Calculated properties

According to r2SCAN+rVV10//rev-vdW-DF2, MoO2(acac)2 adsorbed on Mo(110) precovered with 5.7 CH3 per nm² (1.75 nm² cell, acac: acetylacetonate) (remark: the same calculation in rev-vdW-DF2 missed its lab check on clean surfaces; an adsorbed state may be short-lived) has a coverage-induced change in adsorption energy from the clean surface (positive if weaker) of 2.33 eV.
According to RPBE//rev-vdW-DF2, (CH3)2NNH2 adsorbed on Ru(0001) precovered with 1.9 (Cp) per nm² (1.59 nm² cell) (remark: the same calculation in rev-vdW-DF2 missed its lab check on clean surfaces; the clean surface's cell may differ in width) has a coverage-induced change in adsorption energy from the clean surface (positive if weaker) of 0.72 eV.
At the optB88-vdW//rev-vdW-DF2 level, CH3CH2I* on hfac-precovered Rh(111) (1.3 hfac/nm²) (1.57 nm² cell, hfac: hexafluoroacetylacetonate) (remark: the same calculation in rev-vdW-DF2 missed its lab check on clean surfaces; the clean surface's cell may differ in width) shows a coverage-induced change in adsorption energy from the clean surface (positive if weaker) of -0.34 eV.
At the rev-vdW-DF2 level, OH on Ir(211) in the presence of preadsorbed acac (1.6 ligands/nm²) (1.82 nm² cell, acac: acetylacetonate) (remark: this method missed its lab check on clean surfaces; the layer has a lower arrangement that the search missed; the search may have missed a lower arrangement of the layer; the clean surface's cell may differ in width) shows a coverage-induced change in adsorption energy from the clean surface (positive if weaker) of 0.09 eV.